r²SCAN+rVV10+SOC gives orthorhombic WAlO4 (tungsten aluminum oxide) (Cmmm) a near-Fermi-level density of states (DOS, window half-width ≈ 0.4 eV) of 0.172 states/eV per atom.